compound, case, theory, remark, "transition-state energy relative to that on the clean surface, both referenced to the gas phase [eV]"
reaction Mo(CH2CHCH2)Cp(CO)2* → Mo(CH2CCH2)Cp(CO)2* + H* on Mo(321) precovered with 10.8 H per nm², A = 1.67 nm², RPBE//rev-vdW-DF2, "the barrier may be too low, as DFT didn't follow the whole path; the clean surface was searched harder than the layer; the top lies below the separated reactants or products", 2.71
HCOOH(ads) → COOH(ads) + H(ads) on Me-amd-precovered (3.1 nm⁻²) Ru(0001), "1.59 nm² cell, Me-amd: N,N'-dimethylacetamidinate", r2SCAN+rVV10//rev-vdW-DF2, the same calculation in rev-vdW-DF2 missed its lab check on clean surfaces' barriers; it binds differently on the clean surface; the clean surface's cell may differ in width, 0.52